Calculated properties

Crystal & Space group & Case & Theory & Result \\
\hline
MoWSe2Te2 & No. 8 & freestanding sheet, 1-layer slab & HSE06+D3 & calculated E_gap 1.64 eV \\
CePd2In & P63/mmc & (10-10) surface, 8.0 Å film & DFT (PBEsol) & specific surface energy 1.51 J/m² \\
HgCd4S4Te & No. 44 & (100) face, 8.5-Å-thick slab & HSE06 hybrid DFT & calculated E_gap 1.64 eV \\
Sr-Mg-Pd compound SrMgPd2 & No. 166 & (11-20) face, 6.8-Å-thick slab & r2SCAN meta-GGA & work function φ 3.45 eV \\